Simulation summary

With DFT (PBEsol), we obtain for MgTi5N6 (C2/m, No. 12) a bulk modulus B of 276 GPa.

Calculations on RhAl2 (Fm-3m, No. 225) with r2SCAN meta-GGA yield a bulk modulus B of 136 GPa.

With r2SCAN meta-GGA, we obtain for ScAg2Sn (P4/mmm, No. 123) a bulk modulus B of 87 GPa.

Calculations on KBaPO4 (Pnma, No. 62) with r²SCAN+rVV10 yield a bulk modulus B of 66 GPa.

With r2SCAN meta-GGA, we obtain for LiMgZr (P4/nmm, No. 129) a bulk modulus B of 36 GPa.

Calculations on Ag3PSe4 (Pmn21) with r2SCAN meta-GGA yield a bulk modulus B of 42 GPa.

Calculations on Hf2Ta2Al3 (P6/mmm) with r2SCAN meta-GGA yield a bulk modulus B of 151 GPa.

With r²SCAN+rVV10, we obtain for Ag13Zn2 (P-1, No. 2) a bulk modulus B of 108 GPa.

With r2SCAN meta-GGA, we obtain for LiCu7Sb8F48 (Fm-3m, No. 225) a bulk modulus B of 56 GPa.

With r2SCAN meta-GGA, we obtain for ZrRhZn (Cmcm) a bulk modulus B of 156 GPa.

Calculations on LaPdIn5 (P4/mmm) with r²SCAN+rVV10 yield a bulk modulus B of 70 GPa.

Experiment gives GeO2 (P42/mnm) a bulk modulus of 258 GPa (rutile, K' assumed 7). Calculations on rutile GeO2 with r²SCAN+U yield a bulk modulus B of 252 GPa.

Calculations on MnNi4 (Cmmm, No. 65) with r2SCAN meta-GGA yield a bulk modulus B of 195 GPa.

Calculations on Ag2BeSnTe4 (I-4, No. 82) with r2SCAN meta-GGA yield a bulk modulus B of 46 GPa.

Calculations on CaPtF6 (R-3) with r2SCAN meta-GGA yield a bulk modulus B of 19 GPa.

With r²SCAN+rVV10, we obtain for Gd3MgO (Pm-3m, No. 221) a bulk modulus B of 69 GPa.

Calculations on La3Cu4Sn4 (Immm) with r2SCAN meta-GGA yield a bulk modulus B of 77 GPa.

Calculations on Ca2In2O5 (Pnma) with r2SCAN meta-GGA yield a bulk modulus B of 109 GPa.

With r2SCAN meta-GGA, we obtain for Ti4C3N (Pm-3m, No. 221) a bulk modulus B of 274 GPa.

With r²SCAN+rVV10, we obtain for Sr5Mo2N7 (P-1) a bulk modulus B of 74 GPa.

In the lab, ZrC (Fm-3m) shows a bulk modulus of 223 GPa (cubic, 293 K, polycrystal average from single-crystal data). Calculations on cubic ZrC with DFT-LDA yield a bulk modulus B of 248 GPa.

Calculations on TlAl7Si16O40(O2)4 (P1, No. 1) with r²SCAN+rVV10 yield a bulk modulus B of 62 GPa.

Calculations on HfTa2Te6 (C2/m, No. 12) with r²SCAN+rVV10 yield a bulk modulus B of 31 GPa.

Calculations on Ag2ZnGeTe4 (I-4, No. 82) with r2SCAN meta-GGA yield a bulk modulus B of 46 GPa.

With r²SCAN+rVV10, we obtain for LiPN2 (I-42d, No. 122) a bulk modulus B of 148 GPa.

With r2SCAN meta-GGA, we obtain for Y3RuGe3 (C2/m, No. 12) a bulk modulus B of 96 GPa.

Calculations on Ni2Te3O8 (C2/c) with r²SCAN+U yield a bulk modulus B of 57 GPa.

Calculations on YPt8 (I4/mmm) with r2SCAN meta-GGA yield a bulk modulus B of 227 GPa.

Calculations on Cs2TlInI6 (Fm-3m, No. 225) with r²SCAN+rVV10 yield a bulk modulus B of 16 GPa.

With r2SCAN meta-GGA, we obtain for Ba4ThO6 (R-3c) a bulk modulus B of 67 GPa.

Calculations on 1T-HfSe2 (P-3m1) with r²SCAN+D4 yield a bulk modulus B of 31 GPa.

With r2SCAN meta-GGA, we obtain for Al2VO5 (C2/c, No. 15) a bulk modulus B of 233 GPa.